First-principles data

According to MACE-MPA-0+D3(BJ) (machine-learned potential), Ca4O4Br3Cl (#8) has a bulk modulus B_0 of 25 GPa. At the MACE-MPA-0 (machine-learned potential) level, Cs2Li4AsSb (#25) shows a bulk modulus B_0 of 20 GPa. According to SevenNet-l3i5 (machine-learned potential), LiFe2SiP (#107) has a bulk modulus B_0 of 153 GPa. According to PET-OMAD-S (machine-learned potential), Nb5Pb (Cmmm) has a bulk modulus B_0 of 151 GPa. At the PET-OMat-S (machine-learned potential) level, scandium(III) selenide (#12) shows a bulk modulus B_0 of 49 GPa. According to rVV10, Sn2Pb2S2TeSe (Pm) has a bulk modulus B_0 of 28 GPa. According to GGA-PBEsol, Pt8NiAu (#83) has a bulk modulus B_0 of 264 GPa. At the PET-MAD-S 1.6 (machine-learned potential) level, NaIr2 (#227) shows a bulk modulus B_0 of 149 GPa. At the r²SCAN level, Mn3FeAl6 (#38) (remark: doubtful: it relaxed to a cell whose proportions differ from the given one's by over 8%) shows a bulk modulus B_0 of 109 GPa. At the HSE level, NbWMo2 (P4/mmm) shows a bulk modulus B_0 of 273 GPa. At the PET-OMAD-S (machine-learned potential) level, Nb3Mo2Rh (#123) shows a bulk modulus B_0 of 208 GPa. According to GGA-PBEsol, Ba3Ti2SnO9 (#164) has a bulk modulus B_0 of 170 GPa. According to SevenNet-0 (machine-learned potential), TaNbMo3 (#107) has a bulk modulus B_0 of 230 GPa. According to GGA-PBEsol, Ga2Ge2O7 (C2/m) has a bulk modulus B_0 of 156 GPa. According to rigid-ion Morse (force field), Mg4ZnO5 (#87) has a bulk modulus B_0 of 172 GPa. At the GGA-PBEsol level, SrMgAg2Zn2 (#164) shows a bulk modulus B_0 of 54 GPa. At the PET-OMAD-S (machine-learned potential) level, Ni2CuAl (P4/mmm) shows a bulk modulus B_0 of 172 GPa. According to GGA-PBEsol, cadmium metavanadate (#38) has a bulk modulus B_0 of 60 GPa. At the PET-OMAD-S (machine-learned potential) level, Sc2S2Te (Immm) shows a bulk modulus B_0 of 50 GPa. At the GGA-PBEsol level, CaAgSi3 (#107) shows a bulk modulus B_0 of 85 GPa. At the MACE-MPA-0 (machine-learned potential) level, Ba2SeH2 (#164) shows a bulk modulus B_0 of 35 GPa. At the GGA-PBEsol level, ZnGeTeO6 (#149) shows a bulk modulus B_0 of 145 GPa. At the PET-OMat-S (machine-learned potential) level, Y4ZnAl (#123) shows a bulk modulus B_0 of 49 GPa. At the PET-OMAD-S (machine-learned potential) level, GeSi3 (#63) shows a bulk modulus B_0 of 82 GPa. According to r²SCAN, Ba2ScHfO6 (#225) has a bulk modulus B_0 of 147 GPa. At the MACE-MPA-0+D3(BJ) (machine-learned potential) level, Mg2Zn3CdO6 (P1) shows a bulk modulus B_0 of 121 GPa. According to GGA-PBEsol, Ti4Bi2Sb5As (#38) has a bulk modulus B_0 of 97 GPa. At the MACE-MPA-0 (machine-learned potential) level, CoAg5 (P4/mmm) shows a bulk modulus B_0 of 92 GPa. At the GGA-PBEsol level, K2TeSOF4 (#8) shows a bulk modulus B_0 of 14 GPa. According to optPBE-vdW, Mg2YAg (#216) has a bulk modulus B_0 of 51 GPa. At the GGA-PBEsol level, LuWO4 (#65) shows a bulk modulus B_0 of 201 GPa. At the GGA-PBEsol level, HfW3B4 (#25) shows a bulk modulus B_0 of 309 GPa.